Calculated properties

DFT (r2SCAN) run on amorphous gallium zinc oxide with an atomic Ga:Zn ratio of 1:1, O atom (bonded to 1 Ga and 2 Zn at 1.82 to 2.00 Å), quenched, defect-free, sample ID 6 (remark: such values missed their lab check; a learned potential made the glass) finished: nuclear quadrupole coupling constant C_Q of ¹⁷O = 5.41 MHz, η (EFG) = 0.85
DFT (r2SCAN) run on OsAl (Pm-3m, cubic), vacancy-mediated migration of yttrium, on the Al sublattice, in a pair with one Al vacancy finished: Bader charge on Y at the saddle point = 1.50 e, local magnetic moment on Y in the transition state = 0 μB, defect relaxation volume in the saddle-point configuration = 14.4 Å^3, shortest Y–Os separation in the transition-state geometry = 2.72 angstrom, shortest Y–Al separation in the transition-state geometry = 3.00 angstrom